Simulation summary

| Crystal | Space group | Theory | Computed band gap [eV] |
|---|---|---|---|
| cubic AgAs3Th4 | Pm-3m | HSE06 | 0.0 |
| tetragonal MgO4Ru | I4_1md | HSE06 | 0.1 |
| orthorhombic CoN2W | Cmcm | HSE06 | 0.6 |
| Si3P2H6 | I213 | DD-r2SCANH | 6.6 |
| triclinic CuMoS6Te2 | P-1 | r2SCAN+rVV10 | 0.0 |
| orthorhombic NiSe5Zr | Pmn2_1 | HSE06+D3 | 0.0 |
| orthorhombic BeNbO4Rb | Pna2_1 | HSE06 | 6.2 |
| AlZrBO5 | C2/c | r2SCAN | 4.2 |